Calculated properties

Rh1 Sr1 Zn3 (P4/nmm)
functional: r2SCAN
bulk modulus: 62 GPa

S3 Sc4 Te1 (Cmmm), spin-paired calculation
functional: r2SCAN
bulk modulus: 92 GPa